When a (101̄0) slab of LaSiBO₅ (P3₁, trigonal) (terminated by O (out of LaSiO) over O, LaSi and O, from the bulk band edges) is calculated with HSE06, the conduction band minimum below the vacuum level is 1.18 eV.

We ran HSE06 on a (101̄0) slab of Rb₂NbF₆ (P3̄m1, trigonal) (terminated by RbF over 2 F, from the bulk band edges) and found that its conduction band minimum below the vacuum level is 1.04 eV.

When the (111) surface of spinel Y2CdS4 (Fd-3m) (ending in half a plane of Y over Cd, from the bulk band edges) is calculated with HSE06, the conduction band minimum below the vacuum level is 3.21 eV.

When the (10-10) surface of Cs3Bi2Br9 (P-3m1) (ending in half a plane of CsBr over 2 Br, from the bulk band edges) is calculated with HSE06, the conduction band minimum below the vacuum level is 3.24 eV.

We ran HSE06 on a (101̄1) slab of Ba₆SrZr(BO₃)₆ (R3̄, rhombohedral) (terminated by Ba over 2 O, from the bulk band edges) and found that its conduction band minimum below the vacuum level is -0.95 eV.

When the (11-20) surface of SrAs (P-62m) (ending in Sr over 2 Sr and 6 As, from the bulk band edges) is calculated with r2SCAN+rVV10, the conduction band minimum below the vacuum level is 1.53 eV.

We ran HSE06 on a (101̄1) slab of Sr₄PtO₆ (R3̄c, rhombohedral) (terminated by O over 2 Sr, from the bulk band edges) and found that its conduction band minimum below the vacuum level is -0.19 eV.

We ran r2SCAN on the (001) surface of Ca3Al2TiO8 (P21) (ending in Ca2O2 over 2 O, from the bulk band edges) and found that its conduction band minimum below the vacuum level is 1.18 eV.

We ran r2SCAN on a (102) slab of tetragonal WO₃ (P4/ncc, tetragonal) (terminated by O over O and W, from the bulk band edges) and found that its conduction band minimum below the vacuum level is 7.62 eV. Experimentally, WO3 (P21/c) has an electron affinity of 6.4 eV.

When the (0001) surface of CaMoF6 (R-3) (ending in 3 F over Mo, from the bulk band edges) is calculated with r2SCAN+U, the conduction band minimum below the vacuum level is 5.97 eV.

We ran HSE06 on a (103) slab of Ca₄P₂O (I4/mmm, tetragonal) (terminated by a half-occupied layer of Ca over P, from the bulk band edges) and found that its conduction band minimum below the vacuum level is 0.36 eV.

We ran r2SCAN+rVV10 on the (100) surface of BaCdSbF (P4/nmm) (ending in BaCdSbF over BaCdSbF, from the bulk band edges) and found that its conduction band minimum below the vacuum level is 2.91 eV.

We ran r2SCAN on a (101̄0) slab of langasite-type Ba₃Zn₃(TeO₆)(PO₄)₂ (terminated by O over Ba, from the bulk band edges) and found that its conduction band minimum below the vacuum level is 1.92 eV.

We ran r2SCAN+U on a (100) slab of Co₂Mn₃O₈ (Pmn2₁, orthorhombic) (terminated by Mn (out of MnO) over O (out of MnO) and O, from the bulk band edges) and found that its conduction band minimum below the vacuum level is 4.23 eV.

We ran HSE06 on a (101̄4) slab of MgCdO₂ (R3̄m, rhombohedral) (terminated by O over MgCd, from the bulk band edges) and found that its conduction band minimum below the vacuum level is 2.80 eV.

When the (110) surface of HgCd2Te2Se (Cmc21) (ending in HgCdTeSe over Cd, from the bulk band edges) is calculated with HSE06, the conduction band minimum below the vacuum level is 4.68 eV.

When a (110) slab of Bi₂TeO₆ (Cmce, orthorhombic) (terminated by a half-occupied layer of TeO₂ over O, from the bulk band edges) is calculated with HSE06, the conduction band minimum below the vacuum level is 4.62 eV.

When the (10-10) surface of Mn2Fe(CN)6 (P-31m) (ending in 2 N over Mn, from the bulk band edges) is calculated with r2SCAN, the conduction band minimum below the vacuum level is 2.80 eV.

When a (101̄) slab of Na₃SbO₄ (P2/c, monoclinic) (terminated by O over O and Na₃Sb, from the bulk band edges) is calculated with r2SCAN, the conduction band minimum below the vacuum level is 2.42 eV.

When a (100) slab of MnSn₄Te₅ (I4, tetragonal) (terminated by SnTe over MnTe, from the bulk band edges) is calculated with r2SCAN+rVV10, the conduction band minimum below the vacuum level is 4.04 eV.

When the (001) surface of tetragonal YOF (P4/nmm) (ending in half a plane of F over Y, from the bulk band edges) is calculated with HSE06, the conduction band minimum below the vacuum level is 1.30 eV.

When a (112̄0) slab of ScTiSbO₆ (P3̄1c, trigonal) (terminated by 2 O over O, from the bulk band edges) is calculated with r2SCAN, the conduction band minimum below the vacuum level is 4.56 eV.

We ran r2SCAN+U on a (010) slab of Bi₂InCrO₆ (P2₁/c, monoclinic) (terminated by O over O and BiO, from the bulk band edges) and found that its conduction band minimum below the vacuum level is 3.53 eV.

When a (101̄0) slab of BaGa₂O₄ (P6₃22, hexagonal) (terminated by Ba₂O₂ over Ga₂O₃, from the bulk band edges) is calculated with r2SCAN, the conduction band minimum below the vacuum level is 1.73 eV.